monoclinic YBrCl4 (P21), species: Cl2, start: crystal; r²SCAN+rVV10; first-stage gravimetric Cl2 release capacity 11.4 %